formula  space group  method  near-Fermi-level density of states (DOS, window half-width ≈ 0.4 eV) [states/eV per atom]
TaSn3SSe7  Pm, #6  rVV10  0.251
hafnium indium carbide MAX phase  -  DFT-PBEsol  0.275